Pt (space group Fm3̄m), (111) surface, 9.0 Å thick / r2SCAN+SOC / E_surf 1.7 J/m² [expt.: Pt (Fm-3m): mean surface energy = 2.28 J/m² (solid at melting point)]